Computed values

Calculations on the first transition state in the aqueous cleavage of the Zr-N bond of Zr(OH)3-NH2 (a cluster model of the oxidised surface of a nitride of Zr) by F⁻ (3 further explicit waters, etchant at 1 mol/L, a path on which the metal first binds the new group; at this point: Zr-F forms) with ωB97M-V/SMD//B3LYP-D4 yield a Zr-N Wiberg bond order (bond to the leaving group) of 0.30, an intrinsic atomic orbital charge on the central Zr of 1.74 e, an intrinsic atomic orbital charge on the leaving N of -0.81 e and a Zr-F Wiberg bond order (forming bond) of 0.06.
Calculations on the (103) twin boundary in m-HfO2 with r2SCAN meta-GGA (remark: from thin grains and few k-points, so it can be tenths of an eV off; the two grains' band edges are offset, which narrows the gap; a lower structure may exist; may depend on the cell's size) yield a highest occupied level relative to the bulk valence band maximum of 0.13 eV and a lowest empty level relative to the bulk conduction band minimum of 0.21 eV.
With DD-PBE0, we obtain for holes self-trapped as a peroxide in the +2 charge state in amorphous indium gallium oxide (In:Ga atomic ratio 1:5) (on atoms within a few Å of an O site at the top of the valence band, originally bonded to Ga at 1.84 Å, Ga at 1.89 Å, Ga at 1.95 Å) (remark: a learned potential made the glass; not checked against measurements, and a related check on crystals missed; a single hole may be bound too weakly; one site in one model) an effective correlation energy U of -0.89 eV.
With ωB97X-D3(BJ), we obtain for gaseous SiCl2(NH2)⁺ (singlet, cation of: amidodichlorosilicon) a zero-point energy of 0.853 eV, a lowest harmonic wavenumber of 195 cm-1 and a highest harmonic wavenumber of 3656 cm-1.
With r2SCAN meta-GGA, we obtain for the B interstitial at the Σ5 (210)[001] symmetric tilt GB of L12 Al3Sc (0.89 solute atoms per nm²) (remark: not checked against measurements) a segregation energy from the same sort of site in bulk Al3Sc (negative if bound) (most stable site) of -0.89 eV.
With r2SCAN+rVV10, we obtain for polar orthorhombic (Pca21) Hf0.5Zr0.5O2 with Ce on 6.25% of the cation sites ((001) film at +1% biaxial strain, one quasi-random Hf15Zr15Ce2O64 cell, uniform polarization reversal with the polar and spacer layers swapping roles) a mean travel of the anions relative to the cations of 0.539 Å and an effective charge of an anion over its travel of -1.91 e.
With dielectric-dependent range-separated hybrid r2SCAN, we obtain for S on P's site in free-standing monolayer phosphorene (remark: such values missed their lab check) a transition level above valence band (+1/0) of 0.54 eV, a transition level below conduction band (+1/0) of 1.62 eV, a transition level relative to the vacuum level (+1/0) of -5.22 eV, a transition level above valence band (0/-1) of 1.79 eV, a transition level below conduction band (0/-1) of 0.36 eV and a transition level relative to the vacuum level (0/-1) of -3.97 eV.
Calculations on the reaction O-H* + Ru(chd)(CO)3 → O-Ru(CO)3(chd·H)* (Ru(chd)(CO)3 = tricarbonyl(1,3-cyclohexadiene)ruthenium) on Cu2O(100) with 5.6 bridging OH/nm² (model of native copper oxide) (1.43 nm² cell) with r2SCAN+rVV10 (remark: not checked against measurements) yield a reaction energy (from the separated reactants to the adsorbed products) of -0.32 eV.
Calculations on randomly distributed H interstitials in NiSi (Pnma) (12.0 per 100 lattice sites, atoms at rest, averaged over directions) with PBEsol + Kubo-Greenwood (remark: not checked against measurements; over 15% unsure, as the sampled cells differ; the extrapolation to zero broadening is over 20% unsure) yield a residual resistivity of 8.9 μΩ cm and a residual resistivity per defect concentration of 0.74 μΩ cm per % of sites.
Calculations on Al2Ti (Cmmm) (stoichiometric crystal, with the a axis shorter than b) with r2SCAN + transition-state theory with r2SCAN vibrations (remark: this method missed its lab check on diffusion in compounds; uses lower magnetic states in which it wasn't relaxed; a lower path may exist) yield a Arrhenius activation energy at 300 °C of the net-transport (not tracer) diffusivity of Ti (along b) of 3.88 eV, a log10 of the net-transport (not tracer) diffusivity of Ti in cm²/s at 100 °C (along b) of -52.8, a log10 of the net-transport (not tracer) diffusivity of Ti in cm²/s at 300 °C (along b) of -34.6, a log10 of the net-transport (not tracer) diffusivity of Ti in cm²/s at 400 °C (along b) of -29.5, a prefactor of the net-transport (not tracer) diffusivity of Ti (along b) of 0.4 cm²/s and an activation volume of the net-transport (not tracer) diffusivity of Ti (along b) of 0.96 atomic volumes.
Calculations on one HCl molecule in hydrogen-containing amorphous carbon (36 at.% H, cell formula C96H54) with r2SCAN+rVV10 (remark: not checked against measurements; the glass is a bond-switching model; for the intact gas, which may also react with the glass) yield a solution energy at the lowest site (from the free gas, negative if bound, median over 5 cells) of -0.49 eV and a solution energy at the lowest site with zero-point energy (from the free gas, negative if bound, median over 5 cells) of -0.45 eV.
Calculations on O_i–O_i in alpha-Al2O3 (R-3c) (charge -2, atom: Al with 5 O at 1.79 to 1.88 Å, 1.8 Å from the defect) with r2SCAN ΔSCF (remark: such values missed their lab check, which had only other elements) yield a core-level Al 2p binding-energy shift (relative to the perfect crystal) of -0.79 eV, an initial-state part of the Al 2p shift (relative to the perfect crystal) of -0.77 eV and a final-state (screening) part of the Al 2p shift (relative to the perfect crystal) of -0.02 eV.
Calculations on the Al(O2CH) + O2CH dissociation channel of the isolated Al(O2CH)2 molecule with B2GP-PLYP-D3(BJ)//ωB97X-D3(BJ) (remark: not checked against measurements) yield a bond dissociation energy at 0 K of 4.03 eV.
With detailed balance with unit sticking on optB88-vdW//rev-vdW-DF2, we obtain for SiH2I2* on TiSi2(131) (C54 phase, Si/Ti termination, cell with a < b < c) (remark: the same calculation in rev-vdW-DF2 missed its lab check on binding energies; an adsorbate has partly split; some starts fell apart, so it may be short-lived) a log10 of the desorption rate constant in s⁻¹ (200 °C) of -6.8, a log10 of the desorption rate constant in s⁻¹ (300 °C) of -2.7 and a log10 of the desorption rate constant in s⁻¹ (400 °C) of 0.2.
With r2SCAN meta-GGA, we obtain for an In atom (bonded to 6 O; 3.81 Å from the defect) at an O vacancy holding one H (charge +1; as H on metal; the missing O was bonded to 4 In; nearest metals In at 1.9 Å, In at 2.2 Å, In at 2.5 Å, Zn at 2.9 Å and In at 2.9 Å) in a-In-Zn-O (cation ratio In:Zn = 1:2) (remark: not checked against measurements; a learned potential made the glass; without the cell's charged background, about 0.2 eV higher per unit of positive charge; with the core hole its sign may differ) an initial-state In 1s binding-energy shift (relative to its element's mean in the defect-free film) of 0.11 eV and an initial-state In 1s binding-energy shift (relative to the same atom without the defect) of 0.16 eV.
With r2SCAN meta-GGA, we obtain for As_C–Al_C in diamond (C) (in its lowest form at each charge) a lowest principal value of the elastic dipole (positive if it expands the crystal) (charge +2, Fermi level at the valence band top) of 21.3 eV, a middle principal value of the elastic dipole (positive if it expands the crystal) (charge +2, Fermi level at the valence band top) of 64.8 eV and a highest principal value of the elastic dipole (positive if it expands the crystal) (charge +2, Fermi level at the valence band top) of 64.8 eV.
With DFT-LDA, we obtain for perovskite-type SrTiO3 with 2 Al on the Ti sublattice and 1 vacancy on the O sublattice per 4 formula units (lowest arrangement found, stress-free, space group P4/mmm, pseudocubic axes a ≤ b ≤ c) (remark: the same calculation in r2SCAN+rVV10 missed its lab check; omits the quantum motion that keeps real SrTiO3 non-polar) a soft-mode frequency along a of 43 cm-1, a soft-mode frequency along b of 43 cm-1, a soft-mode frequency along c of 124 cm-1, a soft-mode share of the ionic permittivity along a of 0.18, a soft-mode share of the ionic permittivity along b of 0.18 and a soft-mode share of the ionic permittivity along c of 0.67.
Calculations on the reaction SiH* → H* + Si* on Si-terminated ZrSi2(021) (axes c < a < b) with rev-vdW-DF2 yield a Si-H distance in the transition state (breaking bond) of 2.09 Å, a magnitude of the transition state's imaginary frequency (rigid slab) of 738 cm-1, a net Bader charge on the adsorbate in the transition state of -0.29 e and a zero-point correction to the forward barrier of -0.08 eV.
Calculations on P42/nmc Zr:HfO2 (75% Zr on the cation sublattice, dopants filling adjacent (100) cation planes in sequence, indexed in the polar-phase cell) (stress-free, Zr24Hf8O64 cell) with HSE06 hybrid DFT (remark: the same calculation in r2SCAN+rVV10 missed its lab check; functionals disagree widely) yield a mean static permittivity (at fixed strain) of 59.3, a lowest principal static permittivity (at fixed strain) of 18.0, a middle principal static permittivity (at fixed strain) of 80.0 and a highest principal static permittivity (at fixed strain) of 80.0.
Calculations on HfCl4 adsorbed on a full inhibitor layer of aniline (bound by aniline → C6H6N* + H*; 1.4 per nm²), less one molecule per cell, on dried amorphous SiO2, with strained, exposed Si and 1.4 free OH per nm² (1.45 nm² cell, gas at 10 Pa) with transition-state theory on HSE06-D3(BJ)//r2SCAN+rVV10 (remark: not checked against measurements; one patch of a glass that a learned potential made; the slab has a lower form; with estimated vibrations) yield a log10 of the equilibrium fractional coverage by the intact molecule, ignoring reactions (250 °C) of -0.1.
Calculations on a C atom (in C6H6N; bonded to N and 2 C) of the adsorbed product of the step aniline → NHPh* + H* (aniline dissociates at a bond to H) on Cu(111) (clean surface) (coverage 1.14 per nm²) with r2SCAN+rVV10 (remark: the product may have lower forms) yield a bond length C-N of 1.41 Å, a bond length C-C of 1.41 Å and a height above the adsorbate-free surface's top heavy atom of 2.3 Å.
With r2SCAN with a full core hole, we obtain for an O atom (neighbours Zn at 1.98 Å (which has 4 O), In at 2.08 Å (5 O), In at 2.12 Å (5 O)) in amorphous In-Ga-Zn-O (In:Ga:Zn = 5:1:3) (defect-free, quenched sample 4, 1 eV broadening, energy scale calibrated to ZnO's measured peak) (remark: not checked against measurements; a learned potential made the glass) a peak cross-section of the O K-edge absorption (1st of 4 peaks) of 0.89 Mb, a peak cross-section of the O K-edge absorption (2nd of 4 peaks) of 0.82 Mb, a peak cross-section of the O K-edge absorption (3rd of 4 peaks) of 0.66 Mb and a peak cross-section of the O K-edge absorption (4th of 4 peaks) of 0.41 Mb.
With r2SCAN meta-GGA, we obtain for a V_Si center in zircon-type HfSiO4 (net spin 1 μB at charge -3 and 0 μB at charge -4, in a metastable form at charge -4) (remark: one charge is never the lowest (negative U); this method missed its lab check) a transition level above valence band (-3/-4) of 2.24 eV and a transition level below conduction band (-3/-4) of 3.76 eV.
With r2SCAN meta-GGA, we obtain for an O atom (bonded to 1 In, 1 Ga and 1 Zn; 2.93 Å from the defect) at an O vacancy holding one H (charge -1; as H on metal; the missing O was bonded to 3 In; nearest metals In at 1.5 Å, In at 2.2 Å, Ga at 2.5 Å, In at 2.7 Å and In at 3.5 Å) in amorphous In-Ga-Zn-O (In:Ga:Zn = 3:1:2) (remark: not checked against measurements; a learned potential made the glass; it may ionize in a larger cell; metals trap two of the electrons, and in HSE06 such forms are almost never as stable as charge +1; includes a lasting rearrangement of the glass; without the cell's charged background, about 0.2 eV higher per unit of positive charge; with the core hole its sign may differ) an initial-state O 1s binding-energy shift (relative to its element's mean in the defect-free film) of -0.14 eV and an initial-state O 1s binding-energy shift (relative to the same atom without the defect) of 0.20 eV.